{"compound": "2H-WS2", "space_group": "P63/mmc", "system": "+1.2% shear strain between [11-20] and [1-100]", "method": "PET-OMat-S+D3(BJ) (machine-learned potential)", "energy difference ΔE with respect to the unstrained lattice [meV atom⁻¹]": 0.761, "shear stress τ [GPa]": 1.131}
{"compound": "As₃B₇Sb₄", "space_group": "#146", "method": "HSE06", "remark": "doubtful: the k-points may have missed a band edge, or a crossing of bands", "computed minimum direct energy gap [eV]": 2.675}
{"compound": "Ta3NbRu4", "space_group": "I4/mmm", "system": "+0.8% uniaxial strain along [110]", "method": "vdW-DF3-opt2", "electronic DOS in a window of about ±0.2 eV centered on the Fermi energy [states/eV per atom]": 0.854}
{"compound": "C₆H₅FN₂S₂", "space_group": "#14", "method": "HSE06+D3", "computed band gap [eV]": 3.86}
{"compound": "BaCdAsF", "space_group": "P4/nmm", "system": "-1.5% uniaxial strain along [001]", "method": "GW (G0W0@HSE06)", "computed minimum direct energy gap [eV]": 1.872}
{"compound": "molybdenum trisulfide (MoS₃)", "space_group": "#62", "system": "biaxial ε∥ = +2.4%, (001) plane", "method": "HSE06", "computed band gap [eV]": 1.54}
{"compound": "Ge₂PdPt", "space_group": "#31", "method": "HSE06", "volume [Å³/atom]": 16.1}
{"compound": "TlI-type tin monosulfide", "system": "-0.8% strain applied along the [010] axis", "method": "r2SCAN+rVV10", "largest Sn–ligand distance in the first coordination shell [Å]": 2.893, "mean transverse normal strain [%]": 0.078}
{"compound": "SmNiRuGe2", "space_group": "I-4m2", "system": "at 3 GPa", "method": "PET-OMat-S (machine-learned potential)", "volume [Å³/atom]": 17.0}
{"compound": "InS₃Sb", "space_group": "#36", "system": "in the InSbSe₃ lattice", "method": "r2SCAN+D3(BJ)", "computed band gap [eV]": 0.82}
{"compound": "ordered Hf₀.₇₅Ti₀.₂₅TaSi", "space_group": "#38", "system": "biaxial ε∥ = -1%, (001) plane", "method": "r²SCAN", "electronic DOS in a window of about ±0.4 eV centered on the Fermi energy [states/eV per atom]": 0.499, "energy difference ΔE with respect to the unstrained lattice [meV atom⁻¹]": 3.996, "average in-plane stress (tensile positive) [GPa]": -3.942}
{"compound": "S₄SnTe₂Zr₂", "space_group": "#8", "method": "r²SCAN", "electronic DOS in a window of about ±0.2 eV centered on the Fermi energy [states/eV per atom]": 0.196}
{"compound": "FLuO₃Se", "space_group": "#2", "method": "PBEsol", "photon energy at which the absorption coefficient reaches 10 μm⁻¹ [eV]": 4.496, "R at 589 nm [%]": 10.20, "n(589 nm)": 1.938, "extinction coefficient κ (λ = 589 nm)": 0.000, "n(193 nm)": 2.062, "extinction coefficient κ (λ = 193 nm)": 0.672}
{"compound": "silver (Ag)", "space_group": "#229", "system": "external pressure of 2 GPa", "method": "MS2", "electronic DOS in a window of about ±0.2 eV centered on the Fermi energy [states/eV per atom]": 0.275, "average electron speed at the Fermi level [10⁵ m/s]": 13.87}
{"compound": "Li2CrBr4", "space_group": "C2/m", "system": "+1.6% biaxial strain in the (010) plane, other dimensions held", "method": "HSE06", "total magnetic moment per atom [μ_B/atom]": 0.00}
{"compound": "tin carbide (SnC)", "space_group": "#187", "method": "PBEsol", "volume [Å³/atom]": 14.3}
{"compound": "Li3BiO4", "space_group": "I-42m", "method": "PBEsol", "remark": "without LO-TO splitting", "highest optical phonon frequency at Γ [cm⁻¹]": 599}
{"compound": "AsF₅H₂Te", "space_group": "#4", "method": "r2SCAN+D3(BJ)", "remark": "doubtful: the cells may differ in a second way, such as a distortion that only some of them made, so their differences needn't come from the stated change", "volume [Å³/atom]": 15.6}
{"compound": "Ag₆CaSn₂", "space_group": "#123", "method": "rev-vdW-DF2", "electronic DOS in a window of about ±0.2 eV centered on the Fermi energy [states/eV per atom]": 0.300}
{"compound": "Al₂Ga₆Sc", "space_group": "#191", "method": "SevenNet-0 (machine-learned potential)", "volume [Å³/atom]": 17.8}
{"compound": "FeIr₃", "space_group": "#221", "system": "+0.8% strain applied along the [001] axis", "method": "PBEsol", "mass density [g/cm^3]": 19.56, "mean distance to the closest neighbouring atom [Å]": 2.658, "minimum first-shell distance around Fe [Å]": 2.658, "largest Fe–ligand distance in the first coordination shell [Å]": 2.672, "mean transverse normal strain [%]": -0.248, "observed": "unstrained FeIr3 (chengdeite, Pm-3m): density 19.3 g/cm³ (X-ray density)"}
{"compound": "AuBa₄Ir₂Zn", "space_group": "#187", "method": "r2SCAN+rVV10", "E_form [eV atom⁻¹]": -0.28}
{"compound": "GaMoRh₆", "space_group": "#123", "system": "uniaxially strained by +2.4% along [100], zero transverse strain", "method": "r²SCAN", "remark": "doubtful", "energy difference ΔE with respect to the unstrained lattice [meV atom⁻¹]": 10.89}
{"compound": "BeCuGaSe₃", "space_group": "#9", "method": "r²SCAN", "remark": "doubtful", "mh* (harmonic average over directions) [m0]": 0.441}
{"compound": "Ti8ZnC4", "space_group": "I4/m", "method": "PET-OMAD-S (machine-learned potential)", "lowest zone-center optical phonon frequency (negative if imaginary) [cm⁻¹]": 72.95}
{"compound": "Ca3V2O8", "space_group": "C2/m", "system": "-1.5% uniaxial strain along [010]", "method": "r2SCAN+rVV10", "computed band gap [eV]": 3.83, "observed": "unstrained Ca3V2O8 (R3c): optical gap 3.5 eV (fundamental absorption boundary, optical absorption)"}
{"compound": "OTi₂Zr₂", "space_group": "#123", "method": "r²SCAN", "E_form [eV atom⁻¹]": -1.19}
{"compound": "PdNiSn6", "space_group": "P-1", "method": "PBEsol", "electronic DOS in a window of about ±0.2 eV centered on the Fermi energy [states/eV per atom]": 0.470}
{"compound": "Cu₂Se₃Si", "space_group": "#9", "method": "PET-OMat-S (machine-learned potential)", "volume [Å³/atom]": 21.3}
{"compound": "Lu₃Ni₂Pd", "space_group": "#123", "system": "biaxial ε∥ = -1%, (100) plane", "method": "r2SCAN+rVV10", "computed band gap [eV]": 0.00}
{"compound": "Ag₂FeGeSe₄", "space_group": "#31", "method": "HSE06", "remark": "not the ground state", "mh* (harmonic average over directions) [m0]": 0.337, "maximum local spin moment [μ_B]": 3.579}
{"compound": "CoFe₃Pt₂", "space_group": "#10", "system": "biaxial ε∥ = -2.4%, (010) plane", "method": "PBEsol", "remark": "doubtful", "energy difference ΔE with respect to the unstrained lattice [meV atom⁻¹]": 18.09}